DFT-PBEsol run on Sc2SbTe (P4/mmm), phosphorus replacing tellurium (PTe), 1 in 8 finished: near-Fermi-level density of states (DOS, window half-width ≈ 0.4 eV) = 0.433 states/eV per atom
DFT-PBEsol run on SnAu2Sb(11-20) slab (R3m), 8.3 Å film finished: E_vac − EF = 4.30 eV
r2SCAN+rVV10 run on MnMoSc2 (P4mm) (remark: doubtful: the reference from which the result counts may be unsound) finished: ΔEf = 0.12 eV/atom
DFT-r2SCAN run on AlPd7Ge2 (I4/mmm), gallium replacing germanium (GaGe), 1 in 6 finished: near-Fermi-level density of states (DOS, window half-width ≈ 0.4 eV) = 0.273 states/eV per atom
SevenNet-l3i5 (machine-learned potential) run on Cs2TaBr2I4 (C2/m) finished: ΔEf = -1.22 eV/atom
DFT-HSE06 run on CdHg4SeTe4 (Imm2), (010) surface, 6.8 Å film finished: EA = 4.15 eV
PBEsol+DMFT run on juangodoyite CuNa2C2O6, lithium replacing sodium (LiNa), 1 in 8 finished: largest long-lived d-shell local moment in the paramagnetic state = 0.839 μ_B, maximum short-time (τ = 0) d-shell moment = 0.929 μ_B
MACE-MPA-0+D3(BJ) (machine-learned potential) run on 2H-barium nickelate(11-20) slab, 8.4 Å film finished: surface energy per unit area = 1.26 J m⁻²
DFT-PBEsol run on Cs2PtF6 (P-3m1) finished: volume = 18.4 A^3/atom
PET-OMat-S (machine-learned potential) run on ZrS2I2, chlorine replacing iodine (ClI) in a sheet, 1 in 12 finished: substitution energy = -1.08 eV
DFT-HSE06 run on MnCrTi2O8 (Cm) finished: largest local spin magnetic moment μ_spin = 2.643 μ_B, mixing enthalpy with respect to Cm Cr3MnO8 and Cm Ti3MnO8 = -3.281 meV/atom
r2SCAN+D3(BJ)-ATM run on Ba4N2HBr (R-3m), (11-20) surface, 4.0 Å film finished: surface energy per unit area = 0.36 J m⁻²
MACE-MPA-0 (machine-learned potential) run on La4NP2Sb (Cmcm) finished: Debye characteristic temperature from elastic data = 264.1 K
PET-OMAD-S (machine-learned potential) run on Cu5Mg (C2/m) (remark: without LO-TO splitting) finished: highest Γ-point phonon frequency = 319 cm^-1
vdW-DF3-opt1 run on InRhY(10-10) slab (P-62m), 19.2 Å film finished: near-Fermi-level density of states (DOS, window half-width ≈ 0.2 eV) = 0.649 states/eV per atom
PET-OMAD-S (machine-learned potential) run on GaCsP (Immm) finished: ΔEf = -0.38 eV/atom
DFT-PBEsol run on BiAg2BaAs(100) slab (P4/nmm), 4.7 Å film (remark: doubtful) finished: near-Fermi-level density of states (DOS, window half-width ≈ 0.2 eV) = 0.282 states/eV per atom
mBEEF run on ScY2La3O6 (C2/m) (remark: doubtful: it includes the strain energy of another functional's geometry) finished: ΔEf = -3.13 eV/atom
DFT-r2SCAN run on CoIr2Ni3GeSi5 (Pmm2) finished: ΔEf = -0.36 eV/atom
DFT-r2SCAN run on PtTmSb(110) slab (F-43m), 4.6 Å film finished: total magnetic moment per atom = 0.56 μB per atom
v2-sregTM run on Hf4AlC2Te (P-6m2), (11-20) surface, 8.4 Å film finished: E_vac − EF = 3.73 eV
DFT-r2SCAN run on CoRh2(10-10) slab (P-3m1), 9.1 Å film finished: near-Fermi-level density of states (DOS, window half-width ≈ 0.2 eV) = 1.251 states/eV per atom, spin polarisation in the vicinity of the Fermi level = -18.54 %, largest local spin magnetic moment μ_spin = 2.219 μ_B
DFT-PBEsol run on Co5Si3 (Cmmm) finished: bulk modulus B0 = 256 GPa
DFT-HSE06 run on Cu4AuU (F-43m), neutral copper antisite on the uranium site (CuU), 24-atom cell (remark: not the ground state; doubtful: the cells may be in different spin or electronic states, so their differences needn't come from the stated change) finished: near-Fermi-level density of states (DOS, window half-width ≈ 0.4 eV) = 0.353 states/eV per atom, spin polarisation in the vicinity of the Fermi level = 3.21 %, total magnetic moment per cell = 6.856 μ_B, largest local spin magnetic moment μ_spin = 1.970 μ_B
DFT-PBEsol run on Sn2CaRb2Se4 (C2/m) finished: lowest zone-center optical phonon frequency (negative if imaginary) = 29.94 cm^-1
MS-B86bl run on PdHfAs(10-10) slab (P-62m), 23.0 Å film finished: E_vac − EF = 3.73 eV
rVV10 run on VMoS3Se (Pm), 2D form, 2 layers (remark: doubtful) finished: E_vac − EF = 5.74 eV
DFT-PBEsol run on RbK4F5, (110) film, about 11 Å thick ({321} on the underlying cubic axes), with Cs for the outermost K finished: average distance from each atom to its closest neighbor = 2.553 angstrom, vertical height h between the lowest and highest atoms = 10.52 angstrom, substituent–host NN distance in the slab = 2.563 angstrom
DFT (LDA) run on Al4PtSi (R-3m), neutral platinum-site vacancy (VPt), 24-atom cell finished: near-Fermi-level density of states (DOS, window half-width ≈ 0.4 eV) = 0.323 states/eV per atom
r2SCAN+rVV10 run on tetragonal PbTiO3 (P4mm), Ru substituting for Pb, 1 in 8 finished: total magnetic moment per cell = 2 μ_B, largest local spin magnetic moment μ_spin = 1.442 μ_B
DFT (LDA) run on SnIn4Ag3 (P3m1) (remark: doubtful) finished: near-Fermi-level density of states (DOS, window half-width ≈ 0.4 eV) = 0.373 states/eV per atom
rVV10 run on β-InSe (P63/mmc), W substituting for Se, 1 in 16 finished: total magnetic moment per cell = 2 μ_B, largest local spin magnetic moment μ_spin = 1.183 μ_B